Computed values

Task: estimate the PBEsol result for Sn at a substitutional site (Sn<sub>W</sub>) (14-fold site) in β-W (1 out of 32).
Answer: ΔE<sub>sub</sub> 1.69 eV

Task: estimate the HSE06 result for As at the Ge position (As<sub>Ge</sub>) in Y<sub>4</sub>Ge<sub>2</sub>N (I4/mmm) (1 out of 10) (remark: doubtful: it includes the strain energy of another functional's geometry).
Answer: ΔE<sub>sub</sub> -0.68 eV

Task: estimate the r2SCAN result for Se at the O position (Se<sub>O</sub>) (site 2 of 3) in Sr<sub>2</sub>SnO<sub>4</sub> (P4<sub>2</sub>/ncm) (1 out of 16).
Answer: ΔE<sub>sub</sub> 5.15 eV

Q: What does PBEsol give for Rb substituting for K in rhombohedral KNbO3 (R3m) (1 in 7) (remark: doubtful: the cell isn't fully relaxed)?
A: The ΔE<sub>sub</sub> is 0.36 eV.

Q: What does SCAN+rVV10 give for Sn at the C position (Sn<sub>C</sub>) (site 6 of 6) in GeSiC<sub>3</sub> (Cm) (1 out of 18) (remark: doubtful: it includes the strain energy of another functional's geometry)?
A: The ΔE<sub>sub</sub> is 0.71 eV.

Task: estimate the HSE06 result for Ge at the Si position (Ge<sub>Si</sub>) in La<sub>3</sub>FeAl<sub>3</sub>Si<sub>2</sub> (P31m) (1 out of 6) (remark: doubtful: it includes the strain energy of another functional's geometry).
Answer: ΔE<sub>sub</sub> -0.33 eV

Task: estimate the BEEF-vdW result for Ti substituting for Co in C15 NbCo2 (Fd-3m) (1 in 16).
Answer: ΔE<sub>sub</sub> -0.40 eV

Q: What does PBEsol give for Hg at the Au position (Hg<sub>Au</sub>) in Ti<sub>3</sub>Ni<sub>2</sub>Au<sub>3</sub> (P-62m) (1 out of 9)?
A: The ΔE<sub>sub</sub> is 0.59 eV.

Q: What does PBEsol give for Rb at the Ba position (Rb<sub>Ba</sub>) (site 1 of 2) in Ba<sub>2</sub>PtCu (R3m) (1 out of 14)?
A: The ΔE<sub>sub</sub> is 1.02 eV.

Task: estimate the r2SCAN+D3(BJ) result for La at the Ba position (La<sub>Ba</sub>) in Ba<sub>2</sub>TiRuO<sub>6</sub> (Cmmm) (1 out of 6) (remark: doubtful: it includes the strain energy of another functional's geometry).
Answer: ΔE<sub>sub</sub> -2.03 eV

Task: estimate the PBEsol result for Pb at the Al position (Pb<sub>Al</sub>) in HfTi<sub>3</sub>Al<sub>2</sub> (P-3m1) (1 out of 12).
Answer: ΔE<sub>sub</sub> 0.70 eV

Q: What does r2SCAN give for Cl at the Se position (Cl<sub>Se</sub>) (site 1 of 3) in PdGeSe<sub>3</sub> (C2/m) (1 out of 18) (remark: doubtful: it includes the strain energy of another functional's geometry)?
A: The ΔE<sub>sub</sub> is 0.46 eV.

Q: What does OFR2 give for W substituting for Fe in FePt3 (P4/mmm) (1 in 8) (remark: doubtful: it includes the strain energy of another functional's geometry)?
A: The ΔE<sub>sub</sub> is -0.54 eV.

Q: What does LDA give for N at the S position (N<sub>S</sub>) (site 1 of 2) in 4Hb-TaS<sub>2</sub> (1 out of 24) (remark: doubtful: it includes the strain energy of another functional's geometry)?
A: The ΔE<sub>sub</sub> is 0.23 eV.

Task: estimate the r2SCAN+SOC result for Pb at the In position (Pb<sub>In</sub>) in ScIn<sub>2</sub>Hf<sub>4</sub>N<sub>7</sub> (C2/m) (1 out of 4) (remark: doubtful: it includes the strain energy of another functional's geometry).
Answer: ΔE<sub>sub</sub> 1.95 eV

Q: What does HSE06 give for Se at the Te position (Se<sub>Te</sub>) in Sc<sub>5</sub>SbTe<sub>4</sub> (I4/m) (1 out of 12)?
A: The ΔE<sub>sub</sub> is -1.08 eV.

Q: What does r2SCAN+SOC give for Si substituting for P (site 4 of 4) in In2Ga3P4Sb (Cm) (1 in 12)?
A: The ΔE<sub>sub</sub> is 1.16 eV.

Q: What does r2SCAN+D3(BJ)-ATM give for Cl at the F position (Cl<sub>F</sub>) (site 4 of 6) in MgBi<sub>2</sub>F<sub>12</sub> (P-1) (1 out of 24)?
A: The ΔE<sub>sub</sub> is 2.37 eV.

Q: What does r2SCAN+rVV10 give for As at the Te position (As<sub>Te</sub>) (site 2 of 3) in Cd<sub>4</sub>SeTe<sub>3</sub> (Pc) (1 out of 12)?
A: The ΔE<sub>sub</sub> is 1.53 eV.

Q: What does HSE06 give for Se at the S position (Se<sub>S</sub>) (site 1 of 6) in Na<sub>2</sub>In<sub>2</sub>SiS<sub>6</sub> (Cc) (1 out of 24)?
A: The ΔE<sub>sub</sub> is 0.11 eV.

Q: What does r2SCAN+rVV10 give for Be substituting for Ga (next to 3 As and 1 P) in InGa3PAs3 (P1) (1 in 12)?
A: The ΔE<sub>sub</sub> is 0.77 eV.

Q: What does r2SCAN+rVV10 give for Cl substituting for F (site 4 of 5) in NaZr2VF11 (C2/m) (1 in 22)?
A: The ΔE<sub>sub</sub> is 2.48 eV.

Q: What does HSE06 give for Ti at the Ag position (Ti<sub>Ag</sub>) in L12 Pt<sub>3</sub>Ag (Pm-3m) (1 out of 8)?
A: The ΔE<sub>sub</sub> is -4.32 eV.

Q: What does MACE-MPA-0 (machine-learned potential) give for vanadium at the Mo position in Mo<sub>2</sub>GaC MAX phase (1 out of 16)?
A: The ΔE<sub>sub</sub> is -0.88 eV.